Calculated properties

Within PBEsol+D3(BJ), the (11-20) Mg2HgZnS4 surface (space group #156) (8.0 Å film) is found to have a conduction band minimum below the vacuum level of 3.77 eV. the (100) Cd4ZnS4Te surface (space group #44) (8.3 Å film) was studied in r2SCAN meta-GGA, where its conduction band minimum below the vacuum level equals 4.02 eV. The (001) surface of scheelite-type CaMoO4 (space group I41/a) (5.7 Å film) was studied in DFT (PBEsol), where its conduction band minimum below the vacuum level equals 3.73 eV. A sheet of CdBr2 (space group #166) (1 layer) was studied in r²SCAN+rVV10, where its conduction band minimum below the vacuum level equals 3.60 eV. Within rVV10, a sheet of ScSe2 (space group P-1) (2 layers) is found to have a conduction band minimum below the vacuum level of 4.95 eV. the (110) ordered Cs0.2K0.8H surface (space group #12) (11.5 Å film) was studied in HSE06 hybrid DFT, where its conduction band minimum below the vacuum level equals 0.86 eV. A sheet of ZrTeS4 (space group #10) (1 layer) was studied in EV93, where its conduction band minimum below the vacuum level equals 4.27 eV. A sheet of VPt2S3Se3 (space group #8) (2 layers) was studied in TASK (remark: doubtful), where its conduction band minimum below the vacuum level equals 4.78 eV. Within SCAN, a sheet of Ca2MnBr6 (space group C2/m) (2 layers) is found to have a conduction band minimum below the vacuum level of 3.78 eV. Within r2SCAN meta-GGA, the (100) surface of HgTl4S2 (space group P-1) (15.5 Å film) is found to have a conduction band minimum below the vacuum level of 3.12 eV. Within DFT (PBEsol), the (110) surface of Rb4HfTe4 (space group I-42m) (20.9 Å film) is found to have a conduction band minimum below the vacuum level of 1.99 eV. the (001) Sc2MoO6 surface (space group #136) (9.3 Å film) was studied in HISS, where its conduction band minimum below the vacuum level equals 2.13 eV. Within HSE06 hybrid DFT, a sheet of Sn2S3 is found to have a conduction band minimum below the vacuum level of 4.36 eV. Within r2SCAN meta-GGA, the (11-20) Ba2AuO2Br surface (space group #166) (6.4 Å film) is found to have a conduction band minimum below the vacuum level of 1.49 eV. the (100) Rb2AgPS4 surface (space group #2) (11.5 Å film) was studied in rev-vdW-DF2, where its conduction band minimum below the vacuum level equals 2.08 eV. the (10-10) NiAs-type BaO surface (16.2 Å film) was studied in HISS, where its conduction band minimum below the vacuum level equals 0.57 eV. In the lab, BaO (Fm-3m) shows an electron affinity of 1.3 eV. the (11-20) AlSiCN surface (space group #156) (9.3 Å film) was studied in HSE06 hybrid DFT, where its conduction band minimum below the vacuum level equals 2.66 eV. The (010) surface of orthorhombic TlO4Cl (space group Pnma) (8.6 Å film) was studied in r²SCAN+rVV10, where its conduction band minimum below the vacuum level equals 2.40 eV. Within DFT (PBEsol), a sheet of Hf3S3Se2Te is found to have a conduction band minimum below the vacuum level of 4.94 eV. the (010) Cu3O2F2 surface (space group #14) (12.0 Å film) was studied in HSE06 hybrid DFT, where its conduction band minimum below the vacuum level equals 4.02 eV. Within r2SCAN meta-GGA, the (001) perovskite CaPbO3 surface (11.3 Å film) is found to have a conduction band minimum below the vacuum level of 5.23 eV. A sheet of YFBr2 (space group P63/mmc) (3 layers) was studied in HSE06+D3, where its conduction band minimum below the vacuum level equals 3.14 eV. Within DFT (PBEsol), Sb_P in a sheet of YPSe4 (1 in 6) is found to have a conduction band minimum below the vacuum level of 4.70 eV. the (100) MgHg2Te3 surface (space group #36) (13.7 Å film) was studied in DFT-LDA, where its conduction band minimum below the vacuum level equals 4.41 eV. Within vdW-DF2, the (110) Mg3Pb4Se7 surface (space group #12) (8.0 Å film) is found to have a conduction band minimum below the vacuum level of 3.27 eV. the (110) ordered Mg0.5Zn0.5S surface (space group #122) (7.8 Å film) was studied in HSE06 hybrid DFT, where its conduction band minimum below the vacuum level equals 2.97 eV. Within HSEsol, the (010) Sn2Ge3S2Se3 surface (space group #8) (7.9 Å film) is found to have a conduction band minimum below the vacuum level of 3.77 eV. The (100) surface of Pb2HfRuO6 (space group I4/m) (8.5 Å film) was studied in HSE06 hybrid DFT, where its conduction band minimum below the vacuum level equals 4.01 eV. S_O in a sheet of NiO2 (1 in 24) was studied in DFT (PBEsol) (remark: doubtful), where its conduction band minimum below the vacuum level equals 6.42 eV. the (001) CsBeF3 surface (space group #19) (12.9 Å film) was studied in HISS+SOC, where its conduction band minimum below the vacuum level equals 0.42 eV. the (11-20) MgPbS2 surface (space group #166) (7.8 Å film) was studied in N12, where its conduction band minimum below the vacuum level equals 2.74 eV. Within r2SCAN meta-GGA, the (010) RaAg2SnSe4 surface (space group #23) (11.3 Å film) is found to have a conduction band minimum below the vacuum level of 3.96 eV.